Simulation summary

Calculations on the (11-20) surface of CoCuSi4 in R-3m (5.8 Å film) with GGA-PBE (remark: doubtful: it includes the strain energy of another functional's geometry) yield a surface energy γ of 1.2 J/m2.
Calculations on Pb2CdS2Se(10-10) surface in P-3m1, no. 164 (3.6 Å thick) with LDA (remark: doubtful: it includes the strain energy of another functional's geometry) yield a surface energy γ of 0.6 J/m2.
With GGA-PBE, we obtain for ε-Ti2N(001) surface in P42/mnm, no. 136 (7.5 Å thick) (remark: doubtful: it includes the strain energy of another functional's geometry) a surface energy γ of 2.7 J/m2.
Calculations on LuS(10-10) surface in P63/mmc, no. 194 (12.5 Å thick) with vdW-DF2 (remark: doubtful: it includes the strain energy of another functional's geometry) yield a surface energy γ of 0.8 J/m2.
With GGA-PBEsol, we obtain for Ti3CN2(10-10) surface in P-3m1, no. 164 (7.8 Å thick) a surface energy γ of 3.4 J/m2.
Calculations on FeNiB2(100) surface in Pmn21, no. 31 (4.6 Å thick) with GGA-PBE (remark: doubtful) yield a surface energy γ of 3.0 J/m2.
Calculations on the (110) surface of zinc-blende HgSe in F-43m (10.9 Å film) with WC (remark: doubtful: it includes the strain energy of another functional's geometry) yield a surface energy γ of 0.2 J/m2.
With LDA, we obtain for B1 InN(001) surface (18.6 Å thick) (remark: doubtful: it includes the strain energy of another functional's geometry) a surface energy γ of 1.1 J/m2.
Calculations on the (110) surface of half-Heusler NbRuSb in F-43m (4.4 Å film) with r²SCAN yield a surface energy γ of 1.9 J/m2.
With GGA-PBEsol, we obtain for the (010) surface of HfTiSi2 in Pmc21 (10.2 Å film) a surface energy γ of 2.6 J/m2.
With GGA-PBE, we obtain for ZrTi3N4(010) surface in C2/m, no. 12 (4.6 Å thick) (remark: doubtful: it includes the strain energy of another functional's geometry) a surface energy γ of 2.7 J/m2.
With GGA-PBEsol, we obtain for the (100) surface of Pb5Se3Te2 in C2/m (19.1 Å film) a surface energy γ of 0.4 J/m2.
Calculations on the (001) surface of MoPt2-type VPt2 in Immm (4.2 Å film) with GGA-PBE yield a surface energy γ of 2.2 J/m2.
With MACE-MPA-0 (machine-learned potential), we obtain for the (010) surface of GeSiO4 in Cmmm (12.3 Å film) a surface energy γ of 1.0 J/m2.
Calculations on TaNbN(11-20) surface in P3m1, no. 156 (4.6 Å thick) with r²SCAN (remark: doubtful: it includes the strain energy of another functional's geometry) yield a surface energy γ of 2.7 J/m2.
With r²SCAN, we obtain for CoNiSi2(010) surface in Pmn21, no. 31 (10.3 Å thick) (remark: doubtful: it includes the strain energy of another functional's geometry) a surface energy γ of 2.9 J/m2.
With MACE-MPA-0 (machine-learned potential), we obtain for Hf2CrN3(10-10) surface in P-3m1, no. 164 (11.0 Å thick) a surface energy γ of 2.3 J/m2.
Calculations on W3Ge2Si4(001) surface in C2/m, no. 12 (13.7 Å thick) with r²SCAN (remark: doubtful: it includes the strain energy of another functional's geometry) yield a surface energy γ of 2.1 J/m2.
Calculations on the (11-20) surface of In5P3AsSb in R3m (4.3 Å film) with GGA-PBE yield a surface energy γ of 0.4 J/m2.
With CHGNet 0.3.0 (machine-learned potential), we obtain for chalcopyrite LiGaTe2(110) surface in I-42d, no. 122 (9.1 Å thick) a surface energy γ of 0.2 J/m2.
Calculations on the (110) surface of AlSb in F-43m (15.2 Å film) with LAK (remark: doubtful: it includes the strain energy of another functional's geometry) yield a surface energy γ of 0.7 J/m2.
With GGA-PBEsol, we obtain for ScCu3In2O6(010) surface in C2/m, no. 12 (9.8 Å thick) a surface energy γ of 0.9 J/m2.
Calculations on Ni2AsBi(11-20) surface in P-6m2, no. 187 (5.7 Å thick) with GGA-PBE yield a surface energy γ of 0.8 J/m2.
With GGA-PBEsol, we obtain for Li3YBi2(10-10) surface in P-3m1, no. 164 (12.1 Å thick) (remark: doubtful: it includes the strain energy of another functional's geometry) a surface energy γ of 0.9 J/m2.